How well do first-principles methods describe Nd2O2(SO4) (C2/c)?

Density: calculated: r2SCAN+rVV10 5.97 g/cm³ | lab: 6.11 g/cm³ (X-ray density)